First-principles data

* amorphous indium gallium zinc oxide with an atomic ratio of In:Ga:Zn = 4:1:1, In atom (bonded to 5 O; 3.07 Å from the defect) at an O vacancy holding one H (charge +1; as H on metal; the missing O was bonded to 3 In and 1 Ga; nearest metals In at 2.2 Å, In at 2.2 Å, In at 2.3 Å, Ga at 2.4 Å and In at 3.1 Å): HSE06 on r²SCAN geometries (remark: such values missed their lab check, which had only other elements; a learned potential made the glass) quadrupole coupling C_Q of ¹¹⁵In -83 MHz
* gas-phase reaction Rh(iPr-amd)3 → Rh(iPr-amd)2 + iPr-amd, iPr-amd: N,N'-diisopropylacetamidinato: ωB97M-V//PBE0-D3(BJ) (remark: not checked against measurements) bond dissociation enthalpy at 298 K 279.0 kJ/mol, Gibbs energy of reaction at 298 K and 1 bar 199 kJ/mol, Gibbs energy of reaction at 500 K and 1 bar 144 kJ/mol, Gibbs energy of reaction at 700 K and 1 bar 89 kJ/mol
* β-carborundum, Pd atom occupying a Si lattice site, charge state +2, free-carrier scattering neglected: HSE06 (partly with r²SCAN force constants) + T-matrix and Boltzmann transport (remark: the same calculation in r2SCAN missed its lab check on dopants that give free carriers; the defect's scattering is probably a little low; may not be converged in the phonon mesh; from a small supercell, whose images affect the defect strongly) lattice thermal conductivity at 300 K (1e17 defects/cm³) 536 W/(m K), lattice thermal conductivity at 300 K (1e18 defects/cm³) 504 W/(m K), lattice thermal conductivity at 300 K (1e19 defects/cm³) 401 W/(m K), lattice thermal conductivity at 300 K (1e20 defects/cm³) 208 W/(m K)
* the reaction Ir(CH2CHCH2)2* + H* → Ir(CH2CHCH2)* + CH3CHCH2* on Ir(211): RPBE//rev-vdW-DF2 (remark: this method puts whole depositions too far uphill) reaction energy (each species adsorbed separately) -0.25 eV
* elemental tantalum [Im-3m], sheared along [-1-11] on the (112) plane with hydrostatic pressure held at 8 GPa, remaining stresses relaxed, stress and strain referenced to the hydrostatically compressed crystal: DFT (PBEsol) (remark: not checked against measurements; in r2SCAN an instability sets in before the peak) ideal shear strength (first peak of the true stress) 7.91 GPa, engineering shear strain at the peak stress 19.8 %
* dissociation step cyclo[CH2CHCHCHCHCH]_ads → C6H6_ads + H_ads on the Mo(111) slab: RPBE//rev-vdW-DF2 activation barrier from the adsorbed reactant 0.32 eV
* gaseous GaCl(NMe3)⁺, doublet, cation of: chloro(trimethylamine)gallium: ωB97X-D3(BJ) Ga-Cl distance 2.115 Å, Ga-N distance 2.056 Å, Cl-Ga-N angle 109 degrees
* amorphous Al2O3 with 7.2 OH per nm², surface O atom (bonded to 2 Al, and to O of the adsorbate; 3.3 Å below the adsorbate-free surface's top heavy atom) beside adsorbed atomic O, coverage 0.90 per nm²: HSE06 ΔSCF on r²SCAN+rVV10 geometries (remark: one small patch, and a learned potential made the glass; the surface is metastable, as it has a lower form; at best metastable, as a reacted form is lower; a bond of the surface opens; less sure, as electrons probably drifted into a level that the hole pulls down) core-level O 1s binding energy (from the vacuum level of the adsorbate-free surface, calibrated to one measured line) 538.09 eV, core-level O 1s binding-energy shift (relative to the substrate's own line) 2.10 eV
* Σ27 (115)[1-10] symmetric tilt grain boundary in CsCl-type NiAl: RPBE (remark: not checked against measurements) grain boundary energy 0.979 J/m²
* the reaction Al(N(CH3)2)2(acac)* → Al(N(CH3)2)2* + acac* on Al-terminated RuAl(100), acac: acetylacetonate: harmonic transition-state theory on r²SCAN+rVV10//rev-vdW-DF2 (remark: the same calculation in rev-vdW-DF2 missed its lab check on barriers) log10 of the forward rate constant in s⁻¹ (200 °C) -7.8, log10 of the forward rate constant in s⁻¹ (300 °C) -4.3, log10 of the forward rate constant in s⁻¹ (400 °C) -1.8, log10 of the backward rate constant in s⁻¹ (300 °C, per site at unit coverages) 6.0, log10 of the reaction probability per collision from the gas (300 °C) 0.0
* bare GaAs(110), removal of one surface atom as Ga(g), 1.35 nm² cell: rev-vdW-DF2//r²SCAN+rVV10 (remark: not checked against measurements; an upper bound) removal energy (at the easiest site found, with any ligands taken from the surface) 4.36 eV
* free-standing HfO2 slab (parent phase: polar orthorhombic Pca21, orientation: (101), cation layers: 7), polar axis along c, clean surfaces: r²SCAN+rVV10 (remark: this method missed its lab check; it may have no barrier to the lower form; only metastable) change from the bulk in the spacing between cation layers 1 and 2 (counted from the polarization's positive face) -24.8 %, change from the bulk in the spacing between cation layers 2 and 3 (counted from the polarization's positive face) 11.5 %, change from the bulk in the spacing between cation layers 3 and 4 (counted from the polarization's positive face) -3.0 %, change from the bulk in the spacing between cation layers 4 and 5 (counted from the polarization's positive face) 3.2 %, change from the bulk in the spacing between cation layers 5 and 6 (counted from the polarization's positive face) 6.9 %, change from the bulk in the spacing between cation layers 6 and 7 (counted from the polarization's positive face) -11.8 %